Computed values

Nb1 Si2 Ta1 Y2 in P-4m2, #115, neutral point defect H_i, 24-atom supercell, referenced to the pure elements
functional: HSE06
remark: doubtful: it includes the strain energy of another functional's geometry
formation energy: -1.1 eV

Al6 Rh1 Zn2 (10-10) surface in P-62m, #189, slab thickness = 6.1 Å
functional: r2SCAN+D3(BJ)-ATM
surface energy: 1.1 J/m²

Co5 Ni1 in P-62m, #189
functional: PET-OMat-S (machine-learned potential)
bulk modulus: 154 GPa

YAgAl in P-62m, (10-10) surface, 18.6 Å film
functional: vdW-DF3-opt2
density of states within about 0.2 eV of the Fermi level: 0.718 states/eV per atom

ZrTa3C4 in Pmmm, neutral Ta vacancy (site 1 of 2), 32-atom cell
functional: r2SCAN
mean outward shift of the defect site's first shell of neighbours: 0.080 Å
largest shift of a host atom: 0.108 Å

B2 VRu in Pm-3m, Ni substituting for V, 1 in 16
functional: HSEsol
remark: doubtful: the cell isn't fully relaxed
density of states within about 0.4 eV of the Fermi level: 0.799 states/eV per atom

TaCo4Ag in F-43m, neutral Ag vacancy, 24-atom cell
functional: HSE06
remark: doubtful: the cells may be in different spin or electronic states, so their differences needn't come from the stated change
density of states within about 0.4 eV of the Fermi level: 0.360 states/eV per atom
spin polarisation near the Fermi level: -5.81 %
net spin moment of the cell: 24.98 μB
largest spin moment on one atom: 2.023 μB

Fe1 Pd1 Pt6 in P4/mmm, #123, neutral point defect Pd_Fe, 32-atom supercell
functional: r2SCAN
density of states within about 0.4 eV of the Fermi level: 1.011 states/eV per atom
spin polarisation near the Fermi level: -8.54 %
net spin moment of the cell: 17.4 μB
largest spin moment on one atom: 3.512 μB

Al1 N6 Sc4 Y1 (1 0 0) surface in C2/m, #12, slab thickness = 9.5 Å
functional: HISS
ionization energy: 4.0 eV

Hf1 Pt3 Ti1 in Cmcm, #63
functional: MACE-MPA-0 (machine-learned potential)
highest zone-centre vibration of the computed cell: 207.6 cm⁻¹
energy of mixing from Hf2Pt3 and Ti2Pt3 in the I4/mmm structure: 2.828 meV/atom

Hg3Zn2Te5 in C2, (100) surface, 15.0 Å film
functional: vdW-DF3-opt2
electron affinity: 4.6 eV

Au2 Ba1 Mg2 in I4/mmm, #139, point defect Ag_Au, 1 in every 10 substituted
functional: r2SCAN
lattice constant a: 4.466 Å
lattice constant c: 12.72 Å
mean distance from the doped site to its 5 nearest neighbours: 2.872 Å
change in volume per atom: 0.444 %

Al1 Cu2 (0 0 1) surface in I41/amd, #141, slab thickness = 22.2 Å
functional: r2SCAN
surface energy: 1.6 J/m²

Ca1 Ir3 Ti2 in P4/mmm, #123, neutral point defect Ca_i, 54-atom supercell
functional: HISS
remark: doubtful
density of states within about 0.4 eV of the Fermi level: 0.292 states/eV per atom

Cd1 Cu6 La4 Sn8 Zn1 in I-42m, #121
functional: r2SCAN
density: 7.709 g/cm³
mean distance to the nearest neighbour: 2.765 Å
lattice constant a: 6.336 Å
lattice constant c: 22.15 Å
mean distance from Zn to its 4 nearest neighbours: 2.662 Å
mean distance from Cd to its 4 nearest neighbours: 2.781 Å

GdInO3 in P63cm, Zn substituting for In, 1 in 6
functional: PBEsol
substitution energy: 1.9 eV

Ba9 Ca2 Sr1 in P4/mmm, #123
functional: vdW-DF3-opt1
density of states within about 0.4 eV of the Fermi level: 1.504 states/eV per atom

Ge1 Ir1 Mg1 in P-62m, #189, point defect Ga_Ge (next to 3 Ir and 6 Mg), 1 in every 9 substituted
functional: TPSS
remark: doubtful: it includes the strain energy of another functional's geometry
substitution energy: 0.1 eV

Te2 V3 in I4/mmm, #139, neutral point defect Va_Te, 25-atom supercell, Te-rich conditions
functional: PET-OMat-S (machine-learned potential)
remark: doubtful: it includes the strain energy of another functional's geometry
formation energy: 0.9 eV

3R-CaGe2 in R-3m, (11-20) surface, 7.9 Å film
functional: r2SCAN
work function: 3.6 eV

P3 Tc1 (0 1 0) surface in Pnma, #62, slab thickness = 6.1 Å
functional: PET-OMat-S (machine-learned potential)
surface energy: 1.4 J/m²

C4 Hf2 Nb1 W1 (0 1 0) surface in C2/m, #12, slab thickness = 6.3 Å
functional: r2SCAN+SOC
density of states within about 0.2 eV of the Fermi level: 0.403 states/eV per atom

In1 Sb2 Se1 (0 1 0) surface in P-1, #2, slab thickness = 14.0 Å
functional: TASK
calculated smallest direct gap: 1.459 eV

Ta3WTi2C6 in P-1
functional: r2SCAN+SOC
density of states within about 0.4 eV of the Fermi level: 0.325 states/eV per atom